Computed values

NaSn2As2 [R-3m] | DFT (r2SCAN) | ρ_calc: 5.25 g/cm^3 | crystal binding energy relative to isolated atoms: 2.96 eV atom⁻¹ | electronic density of states at the Fermi level N(EF): 0.305 per eV per atom
Tl2WO6 [P21/c] | DFT (r2SCAN) | ρ_calc: 9.69 g/cm^3 | energy relative to competing phases: 25 meV/atom | crystal binding energy relative to isolated atoms: 4.68 eV atom⁻¹
monoclinic AlNbO4 [C2/m] | DFT (r2SCAN) | ρ_calc: 4.33 g/cm^3 | energy relative to competing phases: -27 meV/atom | crystal binding energy relative to isolated atoms: 6.66 eV atom⁻¹
Si2ON2 [Aea2] | DFT (r2SCAN) | ρ_calc: 2.91 g/cm^3 | energy relative to competing phases: 9 meV/atom | crystal binding energy relative to isolated atoms: 6.17 eV atom⁻¹; vs lab value: Si2ON2 (sinoite, Cmc21): density 2.84 g/cm³ (calculated density)